Formula & Space group & Case & Theory & Remark & Result \\
\hline
alpha-lithium nitridovanadate & - & neutral Li monovacancy (next to 5 Li, 4 N and 1 V), periodic cell with 48 atoms & r²SCAN & - & net magnetic moment of the simulation cell (spin only) 0.957 Bohr magnetons; largest local spin magnetic moment μ$_{spin}$ 0.218 Bohr magnetons \\
orthorhombic iridium(IV) selenide & Pnma & In atom occupying an Ir lattice site (site 2 of 2), 1 out of 16 & optB88-vdW & - & calculated energy separation between the highest filled and lowest empty states 0.155 eV \\
rhombohedral Cu$_3$AuInSb & R3m & - & r²SCAN & - & formation energy per atom 0.1 eV/atom \\
Hf3AlP & Cmcm & - & MACE-MPA-0 (machine-learned potential) & - & cell volume per atom 20 Å³ per atom \\
Fe$_8$N & - & slab cut parallel to the (101) plane, around 8 angstroms thick, outermost iron swapped out for cobalt & HSE & - & calculated energy gap 0.0 eV \\
tetragonal Ba$_2$SnBi$_2$ & P4/mbm & - & GGA-PBEsol & - & calculated energy gap 0.0 eV \\
Zn3Ga2Ge3N8 & Cmm2 & Cd substituting for Ga (site 1 of 2), 1 in 4 & r2SCAN+SOC & - & average DOS within approximately ±0.4 eV of the Fermi level 0.100 states/eV per atom \\
tetragonal ScGa$_2$AlN$_4$ & P-4m2 & neutral Sc antisite on the Al site, periodic cell with 32 atoms & r²SCAN & - & avg. 1NN radial relaxation around the defect (+ outward, − inward) 0.147 angstrom; maximum host-atom displacement Δr$_{max}$ 0.150 angstrom \\
tetragonal CdBi$_2$ & I4$_1$22 & - & r²SCAN & doubtful & average DOS within approximately ±0.4 eV of the Fermi level 0.256 states/eV per atom \\
cubic AuSnBi & F-43m & - & r2SCAN+SOC & - & Fermi velocity averaged over the Fermi surface 6.464 10⁵ m/s \\
Ca4N2BrI & R-3m & (11-20) surface, 9.3 Å film & GGA-PBEsol & - & specific surface energy 0.8 J/m^2 \\
K3H2F & Immm & (100) surface, 9.7 Å film & SCAN+rVV10 & doubtful: it includes the strain energy of another functional's geometry & specific surface energy 0.4 J/m^2 \\
rhombohedral Sc$_4$RhPd$_2$Au & R-3m & (10-10) face, film thickness 4.0 Å & GGA-PBEsol & - & specific surface energy 1.5 J/m^2 \\
tetragonal V$_3$Ni$_2$ & I4/mmm & (001) face, film thickness 9.5 Å & SCAN+rVV10 & doubtful: it includes the strain energy of another functional's geometry & specific surface energy 3.5 J/m^2 \\
orthorhombic YWC$_2$ & Pnma & (110) face, film thickness 7.2 Å & r2SCAN+D3(BJ)-ATM & - & work function 3.8 eV \\
orthorhombic Mn$_5$Fe$_2$Ni$_3$ & Cmmm & (110) face, film thickness 6.9 Å & GGA-PBEsol & doubtful & magnetic moment per atom 1.7 μ_B/atom \\
orthorhombic Ta$_2$WMoS$_8$ & Imm2 & P atom occupying a S lattice site (site 3 of 4), 1 out of 16 & DFT-LDA & doubtful: it includes the strain energy of another functional's geometry & substitution energy E$_{sub}$ 2.5 eV \\
AlB2-type yttrium disilicide & - & As atom occupying a Si lattice site, As doping level: 4.17% & r²SCAN & - & a 4.091 angstrom; lattice parameter c 3.982 angstrom; mean distance between the dopant and its 3 nearest neighbours 2.508 angstrom; relative change in mean atomic volume 0.561 % \\
CsAuTe & Pmma & (001) surface, 7.3 Å film & EV93 & - & calculated energy gap 1.5 eV \\
Sc6PtSe2 & P-62m & (10-10) surface, 19.4 Å film & HSE12s & doubtful: it includes the strain energy of another functional's geometry & specific surface energy 0.7 J/m^2 \\
tetragonal LaRu$_2$In$_2$B & P4/mmm & - & GGA-PBEsol & - & average DOS within approximately ±0.4 eV of the Fermi level 0.447 states/eV per atom \\
AlB2N3 & - & O substituting for N in a sheet, 8.33% O & TASK & - & net magnetic moment of the simulation cell (spin only) 1 Bohr magnetons; largest local spin magnetic moment μ$_{spin}$ 0.049 Bohr magnetons \\
orthorhombic PbTi$_2$O$_5$ & Pmmn & - & HSE & - & a 3.706 angstrom; cell length b 11.57 angstrom; lattice parameter c 5.297 angstrom \\
monoclinic InGa$_3$P$_3$Sb & Cm & - & GFN1-xTB (tight binding) & - & cell volume per atom 24 Å³ per atom \\